First-principles data

Task: estimate the rigid-ion Morse (force field) result for MgO$_2$Zn (space group P4/mmm) (+3% biaxial strain in the (001) plane, other dimensions held).
Answer: minimum optical phonon frequency ω$_{min}$ at the Γ point (imaginary modes negative) 158.4 cm^-1